{"formula": "Al3AsSe3", "sg": "No. 8", "xc": "HSE06+D3", "static dielectric constant κ": 9}